Compound, Space group, Theory, Sn-site V_zz [×10²¹ V/m²], Sn-site field-gradient asymmetry parameter
Mg4Rh5Sn, P4/mmm, r²SCAN, -5.12, 0.00